r2SCAN+rVV10 run on Ge(100)-p(2×2) (bare surface, buckled dimers), AsH3 adsorbed, 1.28 nm² cell finished: shortest distance from the molecule's As to the surface's Ge = 2.53 Å